We ran PBEsol on a Si-for-Sb substitution (Si(Sb)) (site 3 of 6) in Ga2InSb3 [P3m1] (1 out of 18) and found that its substitution energy E_sub is 0.71 eV. When Al2Co3Cu [P4mm] is calculated with PBEsol, the atomic volume is 11.4 Å³ per atom.